Computed values

According to ωB97M-V//ωB97X-D3(BJ), the gas-phase dissociative electron attachment e⁻ + CS → C⁻ + S (remark: not checked against measurements) has a thermochemical threshold energy at 0 K of 6.02 eV.

According to ωB97M-V//ωB97X-D3(BJ), the gas-phase ion-pair formation e⁻ + RhCp(C2H4) → RhCp⁻ + C2H4⁺ + e⁻ (remark: not checked against measurements) has a thermochemical threshold energy at 0 K of 11.39 eV.

At the ωB97M-V//ωB97X-D3(BJ) level, the polar dissociation of an isolated AlCl3(NH3) molecule to AlCl2(NH3)⁺ and Cl⁻ by electron impact (remark: not checked against measurements) shows a thermochemical threshold energy at 0 K of 7.86 eV.

According to r2SCAN-D4//ωB97X-D3(BJ), the gas-phase dissociative electron attachment e⁻ + Mn(EtCp)2 → Mn(EtCp)⁻ + EtCp (remark: not checked against measurements; a ground state's spin is unsure) has a thermochemical threshold energy at 0 K of 2.64 eV.